Calculated properties

Within r2SCAN, Ni3La2Si (Fmmm) (remark: metallic, and in good metals electrons carry most of the heat) is found to have a bulk over shear modulus of 4.57, a longitudinal sound speed of 4.22 km/s, a transverse sound speed of 1.74 km/s, a mean sound speed of 1.97 km/s, a Debye temperature of 216 K and a minimum lattice thermal conductivity of 0.58 W/(m K).